{"formula": "self-trapped hole center in the peroxide configuration (q = +2) in a-InGaZnO4 (quench rate 270 K ps⁻¹)", "case": "in a few-Å radius around an O site at the VB edge, original nearest neighbors Ga 1.82 Å, Zn 1.86 Å, In 2.24 Å", "xc": "HISS", "remark": "a learned potential made the glass; not checked against measurements, and a related check on crystals missed; one site in one model", "(2+/0) level's depth below the conduction band minimum [eV]": 2.32, "(2+/0) level relative to the valence band maximum [eV]": 1.18}
{"formula": "N_O defect in a-In-Ga-Zn-O with a cation ratio of In:Ga:Zn = 1:1:2", "case": "O site originally coordinated by two Zn (1.94, 2.00 Å), one In (2.12 Å) and one Ga (2.14 Å)", "xc": "r²SCAN", "remark": "a learned potential made the glass; not checked against measurements, and a related check on crystals missed; the RPA puts such levels lower in energy; one site in one model", "(+/-) level's depth below the conduction band minimum [eV]": 1.08}
{"formula": "an O vacancy holding two H in amorphous In-Ga-Zn oxide (In:Ga:Zn = 1:2:1)", "case": "mean over sites", "xc": "HSE06 (relaxed in HSE06)", "remark": "a learned potential made the glass; not checked against measurements; the RPA puts such levels lower in energy", "(2+/0) level's depth below the conduction band minimum [eV]": -0.49, "thermodynamic transition level ε(+2/0) measured downwards from the CBM, after any downhill hop in each charge state [eV]": -0.38}
{"formula": "H-occupied O vacancy in amorphous In-Ga oxide with In:Ga = 1:2", "case": "averaged over 5 sites with neighbourhood 1 In + 2 Ga", "xc": "HSE", "remark": "a learned potential made the glass; not checked against measurements; the RPA puts such levels lower in energy; some of its traps are shallow in r2SCAN, and may ionise in a larger cell", "(+/-) level's depth below the conduction band minimum [eV]": -0.59, "thermodynamic transition level ε(+1/-1) measured downwards from the CBM, after any downhill hop in each charge state [eV]": -0.75}